DFT results

HSE06 run on intermetallic Sr3Ca4Zn (P4/mmm) finished: density of states within about 0.2 eV of the Fermi energy = 0.970 states/eV per atom
SOGGA run on intermetallic MgYIn (P31m), Cd substituting for Mg (Cd(Mg)), 1 in 9 (remark: doubtful: it includes the strain energy of another functional's geometry) finished: energy of substitution = -0.2 eV
r2SCAN run on lanthanum ruthenium telluride La3RuTe2 (I4/mmm), Ba substituting for La (Ba(La)) (6-fold site), 1 in 15 finished: density of states within about 0.4 eV of the Fermi energy = 0.461 states/eV per atom
mBEEF run on TiIr4Al5 (P4/mmm) (remark: doubtful: it includes the strain energy of another functional's geometry) finished: formation energy = -1.0 eV atom⁻¹
LDA run on ordered GaP0.5As0.5 (P-4m2), neutral Ga on the As site (Ga(As)), 32-atom cell (remark: doubtful) finished: net μ_spin per cell = 0.000 μB
HSE06 run on CsGaS3 (P21/c) finished: lattice parameter along the a axis = 7.826 angstrom, b-axis lattice constant = 12.72 angstrom, cell length c = 6.554 angstrom
PBEsol run on Ba2H3I (P-3m1) finished: cell volume per atom = 22 Å3/atom
TM run on rock-salt scandium monosulfide (Fm-3m), F substituting for S (F(S)), 1 in 16 (remark: doubtful: it includes the strain energy of another functional's geometry) finished: energy of substitution = -0.4 eV
PBEsol+DMFT run on intermetallic Cr2FeAl (F-43m) finished: largest long-lived d-shell local moment in the paramagnetic state = 0.652 μB, max. instantaneous d moment = 2.088 μB, mass enhancement factor = 1.584
r²SCAN+rVV10 run on intermetallic Co2Ga2Sn(0001) surface (P-3m1), 9.7 Å film finished: E_vac − E_F = 4.9 eV
r2SCAN run on intermetallic Nb3Ru4Cu(100) surface (I4/mmm), 11.0 Å film finished: E_vac − E_F = 4.5 eV
optB86b-vdW run on ordered Mg0.5Zn0.5Se (Cm), Al substituting for Zn (Al(Zn)) (site 1 of 4), 1 in 8 finished: calculated largest spacing between adjacent energy levels near the Fermi level = 1.610 eV, calculated E_LUMO − E_HOMO = 0.000 eV
PBEsol run on K2TeBr4I2 (C2/m) finished: compression modulus = 11 GPa
r²SCAN+SOC run on ordered W0.2Mo0.8Se2 (Cm) (remark: doubtful: it includes the strain energy of another functional's geometry) finished: formation energy = -0.7 eV atom⁻¹
PBEsol run on calcium yttrium zirconium arsenide CaY2ZrAs4 (P2/m), La substituting for Ca (La(Ca)), 1 in 4 finished: energy of substitution = -0.7 eV
r²SCAN+rVV10 run on ordered Cd0.75Zn0.25S0.5Te0.5 (Pmm2) finished: calculated largest spacing between adjacent energy levels near the Fermi level = 0.980 eV, calculated E_LUMO − E_HOMO = 0.980 eV
r2SCAN run on Cd3Zn4Te7 (R3m), Ag substituting for Cd (site 2 of 3), 1 in 9 finished: lattice parameter along the a axis = 4.429 angstrom, cell length c = 76.97 angstrom, average distance from the dopant site to its 4 nearest neighbors = 2.736 angstrom, ΔV_atom/V_atom = -0.684 %
r2SCAN run on scandium hafnium zirconium nitride Sc3Hf2ZrN6 (C2/m), neutral Sc vacancy defect (Vac(Sc)) (site 1 of 2), 36-atom cell finished: avg. 1NN radial relaxation around the defect (+ outward, − inward) = 0.111 angstrom, maximum host-atom displacement = 0.120 angstrom
HSE06 run on Ge2TeS2 (Cc), neutral S vacancy (2-fold site), 30-atom cell finished: calculated largest spacing between adjacent energy levels near the Fermi level = 1.845 eV, calculated E_LUMO − E_HOMO = 1.845 eV
MACE-MPA-0 (machine-learned potential) run on zirconium platinum silicide ZrPt7Si2 (I4/mmm), (100) face, 6.0 Å film finished: surface energy per unit area = 1.8 J/m2
HSE06 run on tetragonal zircon BVO (I4_1/amd), Ag substituting for Bi (Ag(Bi)), 1 in 8 finished: lattice parameter along the a axis = 7.186 angstrom, cell length c = 6.488 angstrom, average distance from the dopant site to its 8 nearest neighbors = 2.426 angstrom, ΔV_atom/V_atom = -2.176 %
r²SCAN+SOC run on strontium gold germanide SrAu3Ge (C2/m), neutral native Sr interstitial (Sr(i)), 30-atom cell, from the pure elements (remark: doubtful: it includes the strain energy of another functional's geometry) finished: defect formation energy = 0.3 eV
PBEsol run on magnesium zirconium nitride MgZr3N (Pmmm), neutral O at an interstitial site (O(i)), 30-atom cell, from the pure elements finished: defect formation energy = -5.0 eV
LDA run on ordered SnS0.75Se0.75Te0.5 (Pm), neutral Sn vacancy defect (Vac(Sn)) (next to 2 S and 4 Se), 24-atom cell, from the pure elements (remark: doubtful: it includes the strain energy of another functional's geometry) finished: defect formation energy = 3.4 eV
r²SCAN+SOC run on intermetallic Hf2CoCu3Al2 (P3m1), neutral Al on the Cu site (Al(Cu)) (next to 3 Al, 1 Co, 3 Cu and 4 Hf), 32-atom cell finished: density of states within about 0.4 eV of the Fermi energy = 0.397 states/eV per atom
r²SCAN+D3(BJ)-ATM run on lanthanum palladium oxide La2PdO2 (I4/mmm), (100) face, 9.9 Å film finished: surface energy per unit area = 1.0 J/m2
PBEsol run on CoGaGe (P4/nmm) finished: formation energy = -0.3 eV atom⁻¹
r2SCAN run on trinickel boride (Ni3B) (Cmcm), (100) face, 6.8 Å film finished: average nearest-neighbor distance ⟨d_NN⟩ = 1.986 angstrom, vertical distance between the film's topmost and bottommost nuclei = 5.463 angstrom, minimum distance between any two atoms = 1.936 angstrom
r²SCAN+SOC run on intermetallic WMo14Al (P4/mmm), neutral Mo vacancy defect (Vac(Mo)) (site 2 of 5), 32-atom cell, from the pure elements finished: defect formation energy = 3.5 eV
PBEsol run on Sr4Zn3SF13 (P-62m), middle pair finished: net μ_spin per cell = 2 μB, largest atomic spin magnetic moment = 0.534 μB
N12 run on lithium manganese oxide Li14Mn2O9 (P-3) finished: calculated electronic band gap = 1.8 eV
LDA run on Ga3Al3P5As (P2), neutral P on the Al site (P(Al)) (next to 1 As and 3 P), 24-atom cell (remark: doubtful) finished: net μ_spin per cell = 0.031 μB